Calculated properties

Calculations on Co3 V2 [Immm] (at 12 gigapascals) with hybrid DFT (HSE06) (remark: doubtful: it relaxed to a cell whose proportions differ from the given one's by over 8%) yield a lowest optical phonon at the zone centre (negative if imaginary) of -26.55 cm⁻¹.